Calculated properties

[r2SCAN meta-GGA] SrF2 (Fm-3m), fluorite-type structure, in shear on (001) along [100], other stresses relaxed (remark: not checked against measurements; approximate; only a few wavevectors were tested): Cauchy stress at the first lattice instability (soft-phonon type) = 8.23 GPa, shear strain (engineering) at the first loss of stability = 26.2 %
[HISS] near-interfacial O_i defect in an a-Al2O3/a-In3GaZn2O8 stack, site 3.4 Å deep on the a-In3GaZn2O8 side of interface 2, coordination 1 In + 1 O + 1 Zn for q = 0, 1 In + 2 Zn for q = -2 (remark: one site in one model; the defect moves or rebonds away from this site; not converged with the cell's size; its depth differs with its charge; the same calculation in HSE06 missed its lab check): thermodynamic transition level ε(0/-2) relative to the valence band maximum of amorphous In3GaZn2O8 = 1.88 eV
[r2SCAN+rVV10] amorphous InGaZnO4 with 6.9 OH/nm², band of the Ga-O stretch of OH bonded to Ga (the lower in wavenumber of 2 such; one mode per cell) at the reacting site before the step O-GaMe2* + H2O → O-GaMe(OH)* + CH4 (earlier: GaMe3 binds at O-H and loses Me as CH4), cell area 1.2 nm² (remark: not checked against measurements; one small patch, and a learned potential made the glass): integrated IR absorption intensity per cell, polarised along the surface normal = 12 km/mol
[LDA on PBEsol geometries] Al (Fm-3m), randomly placed Re atoms on Al sites, 12.0 per 100 lattice sites: density of states at the Fermi level = 0.40 states/(eV atom)
[optB88-vdW//rev-vdW-DF2] the reaction Ni(CH2CHCH2)Cp(g) → Ni(s) + CpH(g) + 1/2 CH2CHCHCH2(g) + 1/2 C2H2(g) (remark: this method missed its lab check, putting depositions too far uphill): ΔE_el for the reaction = 0.74 eV, ΔG at 200 °C with each gas at 1 bar = -0.09 eV, ΔG at 300 °C with each gas at 1 bar = -0.25 eV, ΔG at 400 °C with each gas at 1 bar = -0.41 eV
[DD-PBE0 on HSE06 geometries] baddeleyite (zirconia), Tc-for-Zr substitution, charge +1, spin 1, about C1 symmetry, nucleus: Zr with 7 O at 2.04 to 2.28 Å, 3.43 Å from the atom with the most spin (remark: hardly checked against measurements for such a metal; the isotropic part is numerically unsure by about 3 MHz; the isotropic part lacks core polarization): isotropic ⁹¹Zr HFCC = -6.18 MHz
[r2SCAN+rVV10] tetragonal (P42/nmc) Hf0.5Zr0.5O2 with Y on 9.38% of the cation sites and V on 9.38% of the cation sites, stress-free, one quasi-random Hf13Zr13Y3V3O64 cell: effective number of nearest neighbors of Y = 7.5, mean bond length around Y = 2.303 angstrom, effective number of nearest neighbors of Hf = 6.5, mean bond length around Hf = 2.131 angstrom, effective number of nearest neighbors of Zr = 6.3, mean bond length around Zr = 2.133 angstrom
[r2SCAN ΔSCF on r2SCAN+rVV10 geometries] dried a-SiO2 with strained, exposed Si atoms and 1.4 free OH groups per nm², C atom (bonded to H, 2 C and Zr; one of 5 alike) of intact adsorbed ZrCp(NMe2)3, adsorbed at an areal density of 0.69/nm² (remark: not checked against measurements; one small patch, and a learned potential made the glass; the surface is metastable, as it has a lower form; partly dissociated, with a bond stretched by over 18%; at best metastable, as a reacted form is lower): C 1s binding energy shift with respect to C bonded to H, 2 C and Zr in the free CpZr(NMe2)3 molecule = 1.34 eV, initial-state part of the C 1s shift (relative to C bonded to H, 2 C and Zr in gaseous ZrCp(NMe2)3) = 1.91 eV, final-state (screening) part of the C 1s shift (relative to C bonded to H, 2 C and Zr in gaseous ZrCp(NMe2)3) = -0.57 eV
[binary-encounter-Bethe (BEB) theory on G0W0 levels//ωB97X-D3(BJ)] gaseous SnHBr3, name: tribromohydridotin (remark: this method missed its lab check): peak electron-impact TICS = 16.8 Å²
[LDA on r2SCAN+rVV10 geometries] a shorted capacitor of polar (Pca21) Hf0.5Zr0.5O2 (001) between RuAl(110) electrodes, 8 cation planes thick, ordered alloy, CsCl-type RuAl strained to fit the film, abrupt single-domain model, polarization counted from cubic fluorite, with 1/2 O removed and 1/2 F added for each outermost cation at its top interface, polarized toward the top interface (remark: the same calculation in HSE06 missed its lab check): electron barrier Φ_e at the interface with negative bound polarization charge = 1.37 eV, Φ_n (P pointing toward the interface) = 1.90 eV, depth of the valence-band maximum below the electrode Fermi level (P away from the interface) = 2.63 eV, p-type SBH (polarization into the interface) = 2.10 eV
[DD-r2SCAN] zincblende silicon carbide, Cu-for-Si substitution, net magnetization 3 μB (q = 0), 2 μB (q = -1) (remark: the spin is unsure; the carrier changes its orbital on the way; from an extrapolated curve; such barriers missed their lab check, and real ones can be far lower): classical electron-capture energy barrier from the crossing of the configuration-coordinate curves, initial charge 0 = 0.58 eV, classical hole trapping barrier from configuration-coordinate potential energy curves, defect charge -1 before capture = 1.59 eV
[LAK on r2SCAN geometries] amorphous In-Ga mixed oxide with a molar In-to-Ga ratio of 1:2, In atom (bonded to 6 O; 3.89 Å from the defect) at an O vacancy holding one H (charge -1; as H on metal; the missing O was bonded to 2 In and 1 Ga; nearest metals In at 1.6 Å, Ga at 1.8 Å, In at 2.5 Å, Ga at 3.1 Å and Ga at 3.3 Å) (remark: such values missed their lab check, which had only other elements; a learned potential made the glass; metals trap two of the electrons, and in HSE06 such forms are almost never as stable as charge +1): ¹¹⁵In quadrupolar coupling constant C_Q = -147 MHz